{"compound": "gaseous AlCl(OSiH3)", "system": "name: chloro(siloxo)aluminium", "method": "binary-encounter-Bethe (BEB) theory on Hartree-Fock orbitals with an ωB97M-V threshold", "remark": "this method missed its lab check", "maximum total ionisation cross section by electron impact [Å²]": 11.1}
{"compound": "gaseous CdS", "system": "name: cadmium monosulfide", "method": "binary-encounter-Bethe (BEB) theory on Hartree-Fock orbitals with an ωB97M-V threshold", "remark": "this method missed its lab check", "maximum total ionisation cross section by electron impact [Å²]": 9.96}
{"compound": "gaseous Ru(CO)2", "system": "name: dicarbonylruthenium", "method": "binary-encounter-Bethe (BEB) theory on G0W0 levels//ωB97X-D3(BJ)", "remark": "not checked against measurements", "maximum total ionisation cross section by electron impact [Å²]": 13.5, "electron energy at the ionization cross section maximum [eV]": 80}
{"compound": "gaseous Hf(OH)4", "system": "name: tetrahydroxohafnium", "method": "binary-encounter-Bethe (BEB) theory on G0W0 levels//ωB97X-D3(BJ)", "remark": "not checked against measurements", "maximum total ionisation cross section by electron impact [Å²]": 12.8, "electron energy at the ionization cross section maximum [eV]": 88}